Computed values

compound  space group  system  functional  remark  result
Ge:P (Fd-3m, [P] = 6.8×10²⁰ cm⁻³, 1.56% of Ge sites)  -  periodic array of neutral dopants, at the undoped r2SCAN lattice, no spin-orbit coupling, conduction band edge taken at L  LAK on r²SCAN geometries  not checked against measurements  doped-to-undoped band velocity ratio at the Fermi surface, corrected for supercell band folding 0.96; unfolded spectral weight at the Fermi level 85 %; projection of the band onto P atoms at the Fermi surface 7.2 %; contribution of the replaced host atom to the band at the Fermi surface before doping 1.6 %
(11-25) twin boundary of WC (WC structure)  -  -  r²SCAN  -  r<sub>min</sub>(C–C) 1.47 angstrom; shortest C-W distance 1.98 angstrom; r<sub>min</sub>(W–W) 2.57 angstrom
fcc Rh(110) with one adsorbed Cl atom per cell  -  123 Å² surface cell  r²SCAN + Boltzmann transport  this method missed its lab check  1 - p (0 for a specular surface) 0.580; (ρ<sub>film</sub> − ρ<sub>0</sub>)·t/2 for a thick film with two identical surfaces, averaged over current directions 3.46 μΩ cm nm; surface-scattering contribution to the resistivity–thickness product per surface, thick-film limit, current along [1-10] 2.67 μΩ cm nm; surface-scattering contribution to the resistivity–thickness product per surface, thick-film limit, current along [001] 4.25 μΩ cm nm; diffuse scattering cross section per defect 8.9 Å²; defect contribution to resistivity times film thickness, relative to the clean surface and normalized to 1 defect/nm² 0.53 μΩ cm nm
decomposition of adsorbed SiH<sub>3</sub>N(C(CH<sub>3</sub>)(NCH(CH<sub>3</sub>)<sub>2</sub>))(CH(CH<sub>3</sub>)<sub>2</sub>) to adsorbed SiH<sub>2</sub>N(C(CH<sub>3</sub>)(NCH(CH<sub>3</sub>)<sub>2</sub>))(CH(CH<sub>3</sub>)<sub>2</sub>) and an adsorbed hydrogen atom on the Ni/Si-terminated (111) surface of NiSi  -  -  harmonic transition-state theory on r²SCAN+rVV10//rev-vdW-DF2  the same calculation in rev-vdW-DF2 missed its lab check on barriers  log10(k<sub>f</sub>/s⁻¹) at 200 °C 11.0; log10(k<sub>f</sub>/s⁻¹) at 300 °C 11.3; log10(k<sub>f</sub>/s⁻¹) at 400 °C 11.5; log10 k<sub>b</sub> (s⁻¹ per site, unit coverages) at 300 °C -3.1; common logarithm of the reaction probability per molecule striking the surface from the gas at 300 °C 0.0
rhombohedral Rh<sub>3</sub>Te<sub>8</sub>  R-3  r2SCAN structure  r²SCAN + Boltzmann transport with a constant mean free path  not checked against measurements; without dispersion, so weakly bound layers or chains may lie too far apart  transverse ordinary magnetoresistance Δρ/ρ<sub>0</sub> (three-axis mean, B × mean free path = 100 T·nm) 0.52 %; transverse ordinary magnetoresistance Δρ/ρ<sub>0</sub> (three-axis mean, B × mean free path = 1000 T·nm) 21 %; orbital contribution to the longitudinal magnetoresistance at Bλ = 100 T nm, averaged over x, y and z 0.35 %; orbital contribution to the longitudinal magnetoresistance at Bλ = 1000 T nm, averaged over x, y and z 7.9 %
single Pb atom on freestanding pristine monolayer 1H-WS<sub>2</sub>  -  -  HSE06+rVV10 on r²SCAN+rVV10 geometries  not checked against measurements; assumes that the spin changes freely  energy barrier for passing through the monolayer from the landing site 7.87 eV
amorphous indium gallium oxide with an atomic In:Ga ratio of 1:2  -  Ga atom (bonded to 5 O; 3.60 Å from the defect) at an O vacancy holding two H (charge +2; as one H on metal and a hydroxyl; the missing O was bonded to 4 Ga; nearest metals Ga at 1.8 Å, Ga at 2.0 Å, Ga at 2.2 Å, Ga at 2.2 Å and Ga at 3.3 Å)  LAK on r²SCAN geometries  such values missed their lab check; a learned potential made the glass  ⁷¹Ga NMR quadrupolar coupling parameter C_Q -23.1 MHz
gaseous MgH(OEt)  -  name: ethoxohydridomagnesium  ωB97M-V//ωB97X-D3(BJ)  -  O 2p component of the MO emptied upon vertical ionization 72 %; H 1s component of the MO emptied upon vertical ionization 18 %; C 2p component of the MO emptied upon vertical ionization 7 %; hole-orbital RMS radius (vertical ionisation) 1.3 angstrom
the reaction cyclo[CH(O)CHCHCHCH]* → (Cp)* + O* on Mo(110)  -  -  RPBE//rev-vdW-DF2  not checked against measurements  reaction energy with each species adsorbed separately -1.65 eV
amorphous SiO<sub>2</sub> with 4.1 OH groups/nm²  -  Cl atom (bonded to Ta; Cl-Ta 2.26 Å) of intact adsorbed TaCl5, coverage 0.69 per nm²  PBEsol ΔSCF on r²SCAN+rVV10 geometries  not checked against measurements; one small patch, and a learned potential made the glass; the surface is metastable, as it has a lower form  Cl 2p3/2 core-level shift relative to Cl bonded to Ta in gas-phase TaCl<sub>5</sub> (heavy-atom neighbor at 2.27 Å) -1.23 eV
heavily titanium-doped In<sub>2</sub>O<sub>3</sub> (Ia-3) with 6.25% indium-site substitution (1.9×10²¹ cm⁻³)  -  periodic array of neutral dopants, site beside 6 O, at the undoped r2SCAN lattice, site symmetry 2, no spin-orbit coupling  LAK on r²SCAN geometries  not checked against measurements; another form is close in energy, and other methods may prefer it; the mass is rough, as the band is strongly mixed  doped-to-undoped band velocity ratio at the Fermi surface, corrected for supercell band folding 0.72
gas-phase dissociation ZnEtPh⁻ → ZnPh + C2H5⁻  -  -  ωB97M-V//ωB97X-D3(BJ)  not checked against measurements; the ion is at best metastable  dissociation energy at 0 K 2.86 eV
Pt5Bi8I3  C2/m  r2SCAN structure, axes b < c < a  PBEsol + Boltzmann transport with a constant relaxation time  the same calculation in r2SCAN missed its lab check on Hall coefficients for a constant mean free path; without dispersion, so weakly bound layers or chains may lie too far apart; so anisotropic that a polycrystal's value can lie far from the mean  orientation-averaged normal Hall coefficient at 295 K (low field, negative for n-type conduction) 9.19 ×10⁻¹⁰ m³/C
monoclinic HfO2  P21/c  Y on Hf's site next to interstitial H, charge 0, C1 symmetry, local vibrational mode: the highest of 2, mainly a stretch of O-H  RPBE at r²SCAN's lattice  -  ω<sub>harm</sub> 3448 1/cm
Zn-substituted tetragonal MoSi<sub>2</sub>(112) (Si-terminated, one Si → Zn, site depth 2.5 Å)  -  -  rev-vdW-DF2  this method missed its lab check on pure metals  E<sub>sub</sub> (Zn replacing Si, solid Zn and Si as references) 1.09 eV; energy change on moving the impurity to this site from an equivalent site 4.4 Å below the surface -0.09 eV
gaseous Co(CO)(NO)(PH3)  -  name: carbonyl(nitrosyl)(phosphine)cobalt  ωB97M-V without VV10//ωB97X-D3(BJ)  spin-contaminated  μ 4.55 D
amorphous multicomponent oxide with In, Ga and Zn cations in a mole ratio of 1:3:2  -  H atom (neighbours Zn at 1.58 Å (which has 3 O), Ga at 1.98 Å (4 O); nearest O at 2.44 and 2.53 Å) at an O vacancy holding one H (charge -1; as H on metal; the missing O was bonded to 2 Ga and 1 Zn; nearest metals Zn at 1.9 Å, Ga at 2.0 Å, Ga at 2.7 Å, Ga at 3.2 Å and In at 3.4 Å)  HSE06 on r²SCAN geometries  such values missed their lab check, which had only other elements; a learned potential made the glass; metals trap two of the electrons, and in HSE06 such forms are almost never as stable as charge +1  NQCC C_Q for ²H 0.064 MHz; EFG asymmetry parameter η 0.31
product-complex minimum on the gas-phase potential energy surface for Si(OCH<sub>3</sub>)<sub>3</sub>(CH<sub>2</sub>CH<sub>2</sub>CH<sub>3</sub>) + Si(O)(OSiH<sub>3</sub>)<sub>3</sub> → Si(OCH<sub>3</sub>)<sub>3</sub>(CH<sub>2</sub>CHCH<sub>3</sub>) + Si(OH)(OSiH<sub>3</sub>)<sub>3</sub>  -  doublet; second reactant: a molecular model of a non-bridging oxygen, which is an Si-O radical; surface modeled: silica  PW6B95-D3(BJ)//ωB97X-D3(BJ)  not checked against measurements  enthalpy minus the summed enthalpies of the isolated reactants, all at 298 K -161.0 kJ/mol
low-density a-InGaZnO<sub>4</sub> (ρ = 5.53 g/cm³)  -  Ga atom (bonded to 4 O at 1.80 to 1.85 Å), defect-free, quenched sample 7  HSE06 on r²SCAN geometries  such values missed their lab check; a learned potential made the glass  ⁷¹Ga NMR quadrupolar coupling parameter C_Q 15.7 MHz
V_O defect in a stack of a-Al<sub>2</sub>O<sub>3</sub> sandwiched between TiN(001) electrodes, with added O at an areal density of 5.2 nm⁻²  -  1.9 Å from the electrode's outer plane at interface 1, at a site bonded to 2 Al + 1 Ti, 8.6×10¹³ per cm²  PBEsol  one site in one model; includes a wider rearrangement of the stack; only its sign was checked against measurements  change in the barrier to electrons at the gate electrode (positive when the effective work function goes up) -0.59 eV
O vacancy decorated with NH near the interface of amorphous HfO<sub>2</sub> on amorphous In<sub>2</sub>O<sub>3</sub>  -  0.6 Å into the amorphous In2O3 from interface 1  TASK  one site in one model; a metastable level in HSE06; the glass itself may hold the carrier; includes a wider rearrangement of the stack; the same calculation in HSE06 missed its lab check  E<sub>t</sub> − E<sub>v</sub> (+2/+1), a-In<sub>2</sub>O<sub>3</sub> 1.26 eV
orthorhombic O<sub>2</sub>Zr  Pca2<sub>1</sub>  K<sub>Zr</sub> center  r²SCAN with HSE06 band edges + a polaron self-interaction correction  a charge may not be stable; the host's gap may be too narrow; the carriers probably lie mostly on the host's atoms  (-/2-) CTL above the VBM 1.43 eV; (-/2-) CTL below the CBM 4.07 eV; (2-/3-) CTL above the VBM 1.59 eV; (2-/3-) CTL below the CBM 3.90 eV
fluorine incorporated in place of oxygen in an amorphous oxide of In, Ga and Zn in the atomic ratio 2:1:1  -  at an O site originally bonded to Ga at 1.83 Å, Ga at 1.84 Å, Zn at 2.03 Å, Fermi level at the conduction band minimum, against ½F2 and ½O2  HISS  a learned potential made the glass; not checked against measurements; one site in one model  E^f (q = +1) -0.57 eV
wurtzite AlN with Hf on 18.8% of the cation sites and compensating vacancies on 6.25% of the cation sites  -  stress-free, one quasi-random Al36Hf9N48 cell, single domain  r²SCAN  the same calculation in r2SCAN+rVV10 missed its lab check  piezoelectric modulus d<sub>33</sub> 17.9 pm/V; piezoelectric modulus d<sub>31</sub> -5.3 pm/V; piezoelectric modulus d<sub>15</sub> -3.0 pm/V; substrate-clamped piezoelectric response d33,f along c 12.88 pm/V
Al(CH<sub>3</sub>)<sub>2</sub>Cl + H<sub>2</sub>O<sub>2</sub> → Al(CH<sub>3</sub>)<sub>2</sub>(OOH) + HCl (gas-phase protonolysis)  -  -  ωB97X-D3(BJ)  -  Δ<sub>r</sub>S(298 K, 1 bar) -24.6 J/(mol K); zero-point energy correction to the reaction enthalpy -8.9 kJ/mol
interstitial oxygen in amorphous Ga<sub>2</sub>O<sub>3</sub>  -  at a site where it rests at charge 0 as a peroxide ion, with O bonded to Ga at 2.14 Å, Ga at 2.16 Å, and O bonded to Ga at 1.84 Å  HSE06  a learned potential made the glass; not checked against measurements, and a related check on crystals missed; a single hole may be bound too weakly; one site in one model  (0/-) CTL below the CBM 1.20 eV; (-/2-) CTL below the CBM 2.20 eV; (0/-) CTL above the VBM 2.43 eV; (-/2-) CTL above the VBM 1.43 eV
AlH<sub>3</sub>Cl_ads on cobalt (0001)  -  -  rev-vdW-DF2  this method missed its lab check  formation energy with Al(s), HCl(g) and H<sub>2</sub>(g) as reference states -3.31 eV
amorphous In-Ga-Zn oxide (In:Ga:Zn = 3:1:2)  -  Ga atom (bonded to 4 O; 3.46 Å from the defect) at an O vacancy holding one H (charge +1; as H on metal; the missing O was bonded to 3 In; nearest metals In at 2.0 Å, In at 2.0 Å, In at 2.2 Å, Ga at 3.5 Å and Zn at 3.7 Å)  LAK on r²SCAN geometries  such values missed their lab check; a learned potential made the glass  ⁷¹Ga NMR quadrupolar coupling parameter C_Q -12.5 MHz
regular network O atom close to the interface of amorphous HfO<sub>2</sub> on amorphous In<sub>3</sub>GaZn<sub>2</sub>O<sub>8</sub>  -  2.0 Å into the amorphous HfO2 from interface 1, total charge +1, reaction: O-H → H on another O, sought towards the channel's middle  r²SCAN + harmonic transition-state theory  one path at one site in one model; the end differs between HSE06 and r2SCAN; only H's modes are counted, with one too many at the saddle; no tunnelling; not checked against measurements  factor by which the reverse reaction is faster with hydrogen than with deuterium at 125 °C 1.1; factor by which the reverse reaction is faster with hydrogen than with deuterium at 400 °C 1.1
the gas-phase reaction Li(OEt) → Li + OEt  -  -  a collision-limit estimate on CCSD(T)//PBE0-D3(BJ)  not checked against measurements  upper limit of log10 k∞ (k∞ in s⁻¹) at 200 °C -25.2; upper limit of log10 k∞ (k∞ in s⁻¹) at 300 °C -17.9; upper limit of log10 k∞ (k∞ in s⁻¹) at 400 °C -12.8
H-covered Si(001)-2×1, strained by −1.5% in its plane  -  reaction H* + H* → H2(g) (recombinative desorption) with one atom from each of two neighbouring top atoms that aren't dimerised (SiH-H and SiH-H), 2.29 nm² cell  ωB97M-V//r²SCAN+rVV10 with a CCSD(T) cluster correction  not checked against measurements  net reaction energy to the desorbed, separated products 0.24 eV; pre-desorption reaction energy (to adsorbed products) 0.19 eV; desorption energy of the gaseous product 0.05 eV
α-AlF<sub>3</sub>(01-12) at its fivefold-coordinated site  -  top Al atom (originally bonded to 5 F) carrying 1 Br (the surface has 1 F fewer), 1.92 nm² cell  r²SCAN+rVV10  a state may be metastable  Bader atomic charge of Al 2.64 e; outward relaxation of the Al atom 0.10 angstrom; minimum Al-surface bond length 1.75 angstrom; number of bonds still linking the Al atom to the surface 5